| crystal | space group | case | theory | electronic density of states near the Fermi level (within about 0.2 eV) [states/eV per atom] | E(ε) − E(0) [meV per atom] | uniaxial tensile stress (negative in compression) [GPa] |
|---|---|---|---|---|---|---|
| HfTaS3Se | P3m1, trigonal | -0.75% uniaxial strain along [1-100] | PBE+D3(BJ) | 0.362 | 0.480 | -1.029 |